Computed values

Crystal  Space group  Case  Method  Mean atomic volume [Å³ per atom]
Cd4ZnSe5  I-4  -3.6% biaxial strain in the (001) plane  DFT-PBEsol  26